elementary step PF2* → PF* + F* on the Ru/Si-terminated (110) surface of RuSi in the CsCl structure type
functional: optB88-vdW//rev-vdW-DF2
remark: not checked against measurements
energy of reaction with all species adsorbed separately: 0.02 eV

the reaction Al(Me-amd)I* → Al(Me-amd)* + I* on Al-terminated θ-CuAl2(001), Me-amd: N,N'-dimethylacetamidinate
functional: r2SCAN+rVV10//rev-vdW-DF2
remark: the same calculation in rev-vdW-DF2 missed its lab check
activation barrier relative to the adsorbed reactant: 0.48 eV

Pca2_1 HfO2 (101) slab in vacuum (8 cation layers), polar axis c, in-plane lattice relaxed, with areas as cut, bare, faces named by its polarization as cut
functional: LDA on r2SCAN+rVV10 geometries
remark: not checked against measurements; the film left that phase as it relaxed, and what it became depends on the search
slab energy in excess of the bulk crystal divided by the total area of both surfaces: 1.355 J/m²
relative energy ΔE referenced to monoclinic P21/c bulk: 433.4 meV per cation
vacuum level of the positively polarized surface relative to the negatively polarized surface: -0.01 eV

amorphous TiO2 network, reaction Ti-O + HF → Ti-F + H-O of one molecule with one Ti-O bond, lowest found in a search over such bonds
functional: r2SCAN on r2SCAN+rVV10 geometries
remark: barely checked against measurements; a learned potential made the glass; probably about 0.2 eV too low, to judge by coupled cluster on molecules; the search is unsure in glasses with a metal; the molecule may have easier ways to react; the attacked bond doesn't fully break; the energy may include a settling of the glass
reaction barrier measured from the free molecule and the empty glass: 0.00 eV

isolated neutral Na–Ca atom pair, lowest electronic state found, relative to the separate atoms
functional: scalar-relativistic r2SCAN
remark: not checked against measurements
interaction potential at an internuclear distance of 1.5 Å: 10.65 eV
interaction potential at an internuclear distance of 1.6 Å: 7.713 eV
interaction potential at an internuclear distance of 1.8 Å: 4.358 eV
interaction potential at an internuclear distance of 2 Å: 2.680 eV
interaction potential at an internuclear distance of 2.2 Å: 1.719 eV
interaction potential at an internuclear distance of 2.4 Å: 1.112 eV

α-quartz SiO2 (P3221, No. 154), (N_O + Cu_i) complex, charge +1, spin 1/2, about C1 symmetry, nucleus: Si with 3 O at 1.60 to 1.64 Å and 1 N at 1.68 Å, 2.77 Å from the atom with the most spin, mean of 2 alike
functional: DFT-HSE06
remark: the isotropic part lacks core polarization
Si-29 contact hyperfine constant: 12.3 MHz
b(²⁹Si) (A∥ = a + 2b): -0.65 MHz

thermal-mode ALD of NbSi2, step 1 NbBr5, step 2 SiCl4, step 3 H2, on the Si-terminated NbSi2(10-12) growth surface, doses: 10 Pa for 2 s then 100 Pa for 10 s then 100 Pa for 10 s, with 5 s purges
functional: a mean-field microkinetic model on r2SCAN+rVV10//rev-vdW-DF2 (worse than guessing on published processes)
remark: this model missed its lab check; some by-products' volatility is assumed; saturation is unsure, as dense layers rebuild the surface; no growth of NbSi2, with solid Nb3Br8 favoured; that may be false, as this functional puts deposition too far uphill; not yet steady
net growth per cycle of niobium at a deposition temperature of 100 °C: -0.011 atoms/nm²
net growth per cycle of silicon at a deposition temperature of 100 °C: -0.022 atoms/nm²

Sn(NH2)2 + NH2 dissociation channel of the isolated Sn(NH2)3 molecule
functional: ωB97M-V//ωB97X-D3(BJ)
remark: not checked against measurements
D_0: 1.22 eV

the reaction AlFI2* → AlI2* + F* on Al/Ni-terminated NiAl(110)
functional: rev-vdW-DF2
remark: this method missed its lab check
transition-state energy referenced to the vapour-phase reactant: -1.34 eV

the aqueous cleavage of the Si-F bond of Si(OH)3-F by water (helped by F⁻), 3 further explicit waters, etchant at 1 mol/L, associative path
functional: ωB97M-V/C-PCM//B3LYP-D4
remark: this method missed its lab check
ΔGRC relative to isolated reactants (T = 25 °C): -4.8 kJ/mol
ΔG_TS1 relative to the sum of the isolated reactants (Si–O bond making, T = 25 °C): 30.4 kJ/mol
G_rel of the 1st intermediate (adduct, T = 25 °C, referenced to separated reactants): 26.2 kJ/mol
relative Gibbs energy of the adduct INT2 (25 °C, separated reactants as zero): 24.5 kJ/mol
G_rel of the 3rd TS (Si–F bond scission with H transfer, T = 25 °C, zero at isolated reactants): 52.5 kJ/mol
G_rel of the product complex (25 °C, reference: infinitely separated reactants): 18.9 kJ/mol

amorphous mixed oxide of indium, gallium and zinc in the atomic proportions 1:1:4, O atom (bonded to 3 Zn at 1.91 to 1.94 Å), defect-free, quenched sample 2
functional: r2SCAN with semicore states
remark: such values missed their lab check; a learned potential made the glass
oxygen-17 quadrupolar coupling C_Q: -3.86 MHz

Cu-doped Σ5 (210)[001] symmetric tilt grain boundary of bcc Mo, one solute atom per 0.89 nm²
functional: RPBE
remark: only its sign in r2SCAN was checked against measurements
Δ(2γ_int) per solute atom in the Rice-Wang model, solute at its most stable site on either fracture surface (negative = embrittling): -0.82 eV

OH-terminated a-MoO3 (4.1 OH/nm²) as a model for molybdenum native oxide, reaction O-H* + Mo(NtBu)2(NMe2)2 → O-Mo(NtBu)2(NMe2)* + HNMe2 (Mo(NtBu)2(NMe2)2 = bis(tert-butylimido)bis(dimethylamido)molybdenum), 1.46 nm² cell, gas at 10 Pa
functional: transition-state theory on r2SCAN+rVV10
remark: this method missed its lab check on sticking probabilities; an electron probably moves on adsorption; an upper limit; no saddle was found; one patch of a glass that a learned potential made; the adsorbed molecule is an ion
log10 of the net rate per site in s⁻¹ at 150 °C, ignoring competing reactions: 4.2
log10 of the net rate per site in s⁻¹ at 250 °C, ignoring competing reactions: 4.1
log10 of the net rate per site in s⁻¹ at 350 °C, ignoring competing reactions: 4.1
log10 of the net rate per site in s⁻¹ at 450 °C, ignoring competing reactions: 4.0

W grown pseudomorphically on Au(111), 2 monolayers
functional: r2SCAN+rVV10
work function Φ: 4.56 eV
d_min(first layer–Au_sub): 2.83 Å
mean Bader charge per first-layer atom: 0.33 e
magnitude of the Hirshfeld spin moment per top-layer atom: 0.00 μB
top-layer d-band center, εd − EF: 0.15 eV

Re grown pseudomorphically on Pd(110)
functional: r2SCAN+rVV10
pseudomorphic biaxial strain against an fcc (110) layer at unchanged atomic volume (positive if stretched): 0.3 %

SrGa2 (P6/mmm, No. 191), r2SCAN structure
functional: r2SCAN + SOC
average Fermi velocity: 6.53 ×10⁵ m/s

the product complex of the gas-phase ligand exchange RuF5 + AlCl3 → RuClF4 + AlCl2F, quartet
functional: ωB97X-D3(BJ)
remark: spin-contaminated
Al–F separation for the bond created by the reaction: 1.64 Å
Al–F Mayer BO (bond made in the reaction): 1.16

GaN, Pt_i, net spin 0 μB at charge +4 and 1 μB at charge +3
functional: DD-r2SCAN
remark: one charge is never the lowest (negative U); the carrier changes its orbital on the way; such barriers missed their lab check, and real ones can be far lower
Eb (Marcus), electron capture, q = +4: 1.48 eV
classical hole-capture energy barrier from the crossing of the configuration-coordinate curves, initial charge +3: 0.10 eV
Marcus barrier for valence-band hole capture by the +3 charge state: 0.10 eV

CH3N(C)CHCH adsorbate on the Al/Co-terminated CoAl(110) facet
functional: rev-vdW-DF2
remark: the program warned about an electronic state
shortest C-Co distance (adsorbate C, surface Co): 1.83 Å
shortest C-Al distance (adsorbate C, surface Al): 2.39 Å
shortest H-Co distance (adsorbate H, surface Co): 1.73 Å
maximum C-N bond length within the adsorbate: 1.46 Å
intra-adsorbate C–C bond length: 1.38 Å
length of the C–H bond in the adsorbed state: 1.18 Å

I atom transfer from adsorbed SiClI3 to the Si-terminated NiSi2(111) surface, leaving SiClI2*
functional: harmonic transition-state theory on RPBE//rev-vdW-DF2
log10 of the site-normalized backward rate constant in s⁻¹ at unit coverages, 300 °C: -0.2
log10 γ at 300 °C, γ = reaction probability per gas-surface collision: -11.0

amorphous SiOCN with 11% H (modelled as Si40O40N18C10H14), reaction Si-C + HF → Si-F + H-C of one molecule with one Si-C bond, at one 1.86 Å bond picked as typical, with the attacked Si bonded to 2 O, 1 N and 1 C, and the leaving C to 2 H and 2 Si at angles of 109°, 110° and 112° to the bond
functional: r2SCAN on r2SCAN+rVV10 geometries
remark: barely checked against measurements; the glass is a bond-switching model; probably about 0.2 eV too low, to judge by coupled cluster on molecules
reaction barrier measured from the free molecule and the empty glass: 1.47 eV
Ea (from the molecule's lowest state next to the bond): 1.54 eV

F-terminated TiN(111) (a full F monolayer on the sites of the next N layer), reaction Ru(tmm)(CO)3 → Ru(tmm)(CO)2* + CO (Ru(tmm)(CO)3 = tricarbonyl(trimethylenemethane)ruthenium), 0.93 nm² cell
functional: r2SCAN+rVV10
remark: not checked against measurements
overall reaction energy, separated reactants to separated products: 1.36 eV

acid ionization [Ni(C6H4O2)(H2O)4](aq) ⇌ H⁺(aq) + [Ni(C6H4O2)(OH)(H2O)3]⁻(aq), ligand, in any protonation state: catecholate
functional: LC-ωPBE-D3(BJ)/SMD//B3LYP-D4 with no outer waters and a literature proton hydration energy
remark: the same calculation in ωB97M-V/SMD missed its lab check; the method's mean absolute error on like measurements is 4.1 log units; a structure keeps a stray imaginary mode
acid ionization constant (pK_a) at 25 °C: 16.5

a-Si3N4 slab terminated by NH2 (4.3 nm⁻²) and NH (4.3 nm⁻²), reaction N-H* + HfCl4 → N-HfCl3* + HCl, 1.16 nm² cell, gas at 10 Pa
functional: transition-state theory on ωB97M-V//r2SCAN+rVV10
remark: r2SCAN+rVV10 missed its lab check on sticking probabilities; its edge-sharing tetrahedra may be unusually reactive; one patch of a glass that a learned potential made; the slab has a lower form
log10 of the net rate per site in s⁻¹ at 150 °C, ignoring competing reactions: 1.7
log10 of the net rate per site in s⁻¹ at 250 °C, ignoring competing reactions: 3.7
log10 of the net rate per site in s⁻¹ at 350 °C, ignoring competing reactions: 4.0
log10 of the net rate per site in s⁻¹ at 450 °C, ignoring competing reactions: 4.0